{"compound": "gas-phase dissociative ionization e⁻ + Zr(NMe2)2(OH) → Zr(NMe2)2⁺ + OH + 2 e⁻", "method": "ωB97M-V//ωB97X-D3(BJ)", "remark": "not checked against measurements", "0 K thermochemical limit for the reaction [eV]": 11.08}
{"compound": "Ga-As bond-breaking step in wet etching of GaAs (modeled by the Ga(OH)2(H2O)-AsH2 cluster) by liquid water", "system": "no further explicit waters, etchant at 1 mol/L, hydrolysis", "method": "PBE0-D3(BJ)/SMD//B3LYP-D4", "remark": "this method missed its lab check; the change with temperature is unreliable; the metal has fewer neighbors than in many solids, so may react far more easily than its film; the metal may hold too few waters; ωB97M-V's barriers on metals are below measured ones", "log10 of the per-bond transition state theory rate in s⁻¹ at 80 °C in pure H2O": -0.1, "log10 of the per-bond transition state theory rate in s⁻¹ at 160 °C in pure H2O": 1.3}
{"compound": "substitutional chlorine impurity (Cl_O) in an amorphous oxide of In and Zn in the atomic ratio 2:1", "method": "DD-PBE0", "remark": "a learned potential made the glass; not checked against measurements; some sites trap no further electrons; some of its traps are shallow in r2SCAN, and may ionise in a larger cell", "standard deviation over sites of the Fermi level at which charge states +1 and -1 have equal formation energy [eV]": 0.43}
{"compound": "interstitial H in amorphous InGaZnO4 of low density (4.75 g/cm³)", "system": "168-atom sample no. 1", "method": "HSE06", "remark": "a learned potential made the glass; not checked against measurements; the RPA puts such levels lower in energy", "E_CBM − ε(+1/-1) for the lowest-energy site at each q (hydride only at q = -1) [eV]": -0.44, "+1/-1 transition level depth below the conduction band edge, from the global-minimum site of each charge state [eV]": -0.16}
{"compound": "O4SiZr", "space_group": "I41/amd", "system": "F_O-H_i associate, lowest-energy configuration for each charge state", "method": "DD-r2SCAN", "remark": "not checked against measurements", "acceptor ionization energy (0/-1) [eV]": 6.74, "shift per unit pressure of the (0/-1) defect level measured from the valence band edge, ET − EV [meV/GPa]": 25, "d[EC − ε(0/-1)]/dP [meV/GPa]": 2}
{"compound": "bond-switch-generated a-SiO2 of normal density", "system": "one H2O molecule, at the bottleneck of one simulation cell, within a ring of 7 Si and 7 O, centered 2.33 Å from the nearest atom of the unperturbed glass, shortest contact H···O 1.80 Å", "method": "transition-state theory on r2SCAN+rVV10", "remark": "not checked against measurements; the glass is a bond-switching model; may hold only below about 10^4 Pa; uncertain by an order of magnitude or more; a real film may be far more permeable", "log10 of that cell's dilute-gas permeability in mol/(m s Pa) at 25 °C": -21.0}
{"compound": "the transition state of the gas-phase oxidative addition Pt(PF3)3 + H2 → PtH2(PF3)3", "system": "singlet path, step 2 of 2", "method": "ωB97X-D3(BJ)", "H···H separation for the bond broken by the reaction [Å]": 1.39, "breaking H–H bond order from Mayer analysis": 0.30, "Pt···H separation for the shorter bond made in the reaction [Å]": 1.62, "Mayer bond order (MBO) of the shorter Pt–H bond made in the reaction": 0.62, "r(Pt–H) for the longer of the bonds formed in the reaction [Å]": 1.64, "Mayer bond order of the longer Pt-H bond formed in the reaction": 0.62}
{"compound": "the aqueous conversion of [Sc(OH)4(H2O)2]⁻ (distorted octahedral, singlet) to [Sc(OH)4(H2O)]⁻ (trigonal bipyramidal, singlet)", "system": "balanced by liquid water", "method": "r2SCAN-D4/SMD//B3LYP-D4 with no outer waters", "remark": "not checked against measurements", "ΔG° at 25 °C [kJ mol⁻¹]": -10.9}
{"compound": "zinc-blende SiGe", "space_group": "F-43m", "system": "vacancy of Ge next to interstitial F, an ordered alloy, charge -2, spin 1/2, about Cs symmetry, nucleus: Si with 4 Ge at 2.41 to 2.45 Å, 2.45 Å from the atom with the most spin, mean of 2 alike", "method": "DD-PBE0 on HSE06 geometries", "atomic spin population (Voronoi partitioning) [electrons]": 0.057}
{"compound": "amorphous Ga-Zn oxide (Ga:Zn = 1:5)", "system": "Zn atom (bonded to 4 O at 1.91 to 2.01 Å), defect-free, quenched sample 2", "method": "LAK on r2SCAN geometries", "remark": "such values missed their lab check; a learned potential made the glass", "⁶⁷Zn quadrupolar coupling constant C_Q [MHz]": 14.3}
{"compound": "surface reaction MoO2Cl2(ads) + Al(ads) → MoO2Cl(ads) + AlCl(ads) on Mo(321)", "method": "harmonic transition-state theory on r2SCAN+rVV10//rev-vdW-DF2", "remark": "the same calculation in rev-vdW-DF2 missed its lab check on barriers; the barrier may be too low, as DFT didn't follow the whole path", "log10 of the forward rate constant in s⁻¹ at 200 °C, per site at unit coverages": 6.8, "log10 of the forward rate constant in s⁻¹ at 300 °C, per site at unit coverages": 7.9, "log10 of the forward rate constant in s⁻¹ at 400 °C, per site at unit coverages": 8.8, "300 °C reverse rate constant per site at unit coverages, log10(k/s⁻¹)": 6.1}
{"compound": "dissociative attachment (e + Al(OAc) → OAc⁻ + Al, gas phase)", "method": "ωB97M-V//ωB97X-D3(BJ)", "remark": "not checked against measurements", "0 K thermochemical limit for the reaction [eV]": 2.28}
{"compound": "SiHF3(ads) → SiHF2(ads) + F(ads) on Si-terminated NbSi2(10-12)", "method": "harmonic transition-state theory on optB88-vdW//rev-vdW-DF2", "remark": "the same calculation in rev-vdW-DF2 missed its lab check on barriers", "log10 of the forward rate coefficient in s⁻¹ at 200 °C": 8.1, "log10 of the forward rate coefficient in s⁻¹ at 300 °C": 8.7, "log10 of the forward rate coefficient in s⁻¹ at 400 °C": 9.1, "300 °C reverse rate constant per site at unit coverages, log10(k/s⁻¹)": 8.7, "log10 γ at 300 °C, γ = reaction probability per gas-surface collision": -4.1}
{"compound": "gas-phase dissociation butyrolactone → C4H5O2 (SMILES O=C1[CH]CCO1) + H", "system": "parent molecule: γ-butyrolactone", "method": "PBE0-D3(BJ)//ωB97X-D3(BJ)", "remark": "not checked against measurements", "bond strength (BDE, 0 K) [eV]": 3.84}
{"compound": "amorphous In-Ga-Zn-O (In:Ga:Zn = 10:1:1)", "system": "In atom (bonded to 5 O; 3.19 Å from the defect) at interstitial H (charge +1; as a hydroxyl; nearest metals Zn at 2.2 Å, In at 2.6 Å, In at 2.7 Å, In at 2.8 Å and In at 2.9 Å)", "method": "r2SCAN", "remark": "such values missed their lab check, which had only other elements; a learned potential made the glass", "¹¹⁵In nuclear quadrupole coupling constant (C_Q) [MHz]": -323, "asymmetry parameter of the nuclear quadrupole interaction": 0.09}
{"compound": "β-Si3N4(0001) with respective NH2 and NH surface densities of 6.0 and 6.0 nm⁻²", "system": "reaction N-SiH2(NEt2)* + NH2 → N-SiH(NEt2)* + NH3 (hydrogen abstraction by a radical; following N-H* + SiH2(NEt2)2 → N-SiH2(NEt2)* + HNEt2; the grafted Si is bonded to one NH of the surface), simulation cell of area 1.50 nm²", "method": "rev-vdW-DF2//r2SCAN+rVV10", "remark": "not checked against measurements", "barrier height ΔE‡ referenced to the adsorbed reactant state [eV]": -0.07, "ΔETS (vs. separated reactants) [eV]": -0.39, "reverse energy barrier from the product state before desorption [eV]": 0.94, "effective barrier with desorption included (largest climb from any state to a later one along the reaction path) [eV]": 0.33}
{"compound": "H transfer from adsorbed SiH2Br to the Mo/Si-terminated tetragonal MoSi2(110) surface to give SiHBr* and H*", "method": "r2SCAN+rVV10//rev-vdW-DF2", "remark": "not checked against measurements", "ΔE_rxn (species adsorbed separately) [eV]": -0.09}
{"compound": "clean silicon (100) surface with p(2×2) dimer buckling", "system": "band of the skeletal bend at N bonded to two C and Hf (mixed with the motion of the slab's own bonds; skeletal bend at Hf bonded to three N and two Si; 2 modes per cell) at the reacting site after the step Hf(NEtMe)4 → Hf(NEtMe)3* + NEtMe*, simulation cell of 1.2 nm²", "method": "PBEsol", "remark": "not checked against measurements; the product may have lower forms; rough, from few k-points", "IIR per cell (in-plane, x + y) [km/mol]": 34}
{"compound": "*WO2F → *WO2 + *F on t-WSi2(112) (tetragonal phase, Si-terminated)", "method": "r2SCAN+rVV10//rev-vdW-DF2", "remark": "the same calculation in rev-vdW-DF2 missed its lab check", "activation barrier relative to the adsorbed reactant [eV]": 0.62}
{"compound": "monoclinic HfO2", "system": "V_Hf center, lowest-energy configuration for each charge state", "method": "r2SCAN", "remark": "a doubtful state; not checked against measurements", "relaxation volume at charge -4, Fermi level at the top of the valence band [Å³]": 10.9, "relaxation volume ΔV_rel of the -4 charge state, Fermi energy at the conduction band edge [Å³]": 7.4, "rate of change of the formation energy with equibiaxial tensile strain in (001), charge -4, Fermi level at the top of the valence band [meV/%]": -259, "rate of change of formation energy with axial tensile strain, stress applied along [100] only, charge -4, electron chemical potential at the valence band maximum [meV/%]": -201}
{"compound": "polar orthorhombic (Pca21) Hf0.5Zr0.5O2 with Gd on 6.25% of the cation sites and compensating vacancies on 1.56% of the O sites", "system": "(001) film at 0% biaxial strain, one quasi-random Hf15Zr15Gd2O63 cell, single domain, axis 1 the long one and 3 along the polarization as counted from fluorite", "method": "PBEsol", "remark": "not checked against measurements", "C44 [GPa]": 81, "C55 [GPa]": 76, "C66 [GPa]": 111}
{"compound": "TaCl5 + HI → TaCl4I + HCl (gas-phase protonolysis)", "method": "PBE0-D3(BJ)//ωB97X-D3(BJ)", "remark": "the same calculation in ωB97M-V missed its lab check on transition metals' reaction enthalpies", "ΔHr(T = 298 K) [kJ mol⁻¹]": 10.3}
{"compound": "amorphous In-Ga oxide (In:Ga = 3:1)", "system": "O atom (bonded to 2 In and 1 Ga; 3.79 Å from the defect) at interstitial H (charge +1; as a hydroxyl; nearest metals Ga at 2.4 Å, In at 2.5 Å, Ga at 2.5 Å, In at 2.5 Å and In at 2.6 Å)", "method": "HSE06 on r2SCAN geometries", "remark": "such values missed their lab check; a learned potential made the glass; the structure isn't a minimum in HSE06", "NQCC C_Q for ¹⁷O [MHz]": 5.92}
{"compound": "neutral Sb atom interacting with a neutral Lu atom in vacuum", "system": "lowest state found, E(AB) − E(A) − E(B)", "method": "scalar-relativistic r2SCAN", "remark": "not checked against measurements", "E_int at R = 0.9 Å [eV]": 431.9, "E_int at R = 1 Å [eV]": 274.7, "E_int at R = 1.1 Å [eV]": 179.9, "E_int at R = 1.2 Å [eV]": 119.1, "E_int at R = 1.3 Å [eV]": 79.10, "E_int at R = 1.4 Å [eV]": 52.74}